Simulation summary

With DSH, we obtain for C3HClTe3 (P21/c) (at 4 GPa) a calculated lowest direct bandgap of 1.504 eV.
With HSE06, we obtain for Sn2Pb2HgS5 (Cm) (same cell size and shape as Sn2Pb2HgSe5) (remark: doubtful: a control may not isolate what it is meant to, or may not be quite as described) a calculated lowest direct bandgap of 0.914 eV.
Calculations on Si5Ge6C (P3m1) (+1.5% uniaxial deformation along [0001], cell otherwise fixed) with SOGGA11-X (remark: doubtful) yield a calculated lowest direct bandgap of 1.023 eV.
Calculations on PtSe2 (R-3m) with HSEsol yield a calculated lowest direct bandgap of 1.280 eV.
With HSE06+D3(BJ), we obtain for C13H6F4O4Te (P212121) a calculated lowest direct bandgap of 3.296 eV.
With HSE06@PBE, we obtain for InAlP2 (P-4m2) (+1% strain applied along the [001] axis) a calculated lowest direct bandgap of 2.500 eV. When Al0.5In0.5P (alloy, F-43m) is measured, the smallest direct gap is 2.61 eV (film, 6e+17 carriers per cm³, p-type cladding layer in laser structure, photoreflectance).
Calculations on AgIn3As2Te2 (P-4m2) (strained +2.25% in shear between [001] and [100]) with HSE06 (remark: doubtful: the gap is so narrow that the bands may be crossed or inverted) yield a calculated lowest direct bandgap of 0.108 eV.
With HSE06, we obtain for K3AgH4 (Imm2) a calculated lowest direct bandgap of 3.094 eV.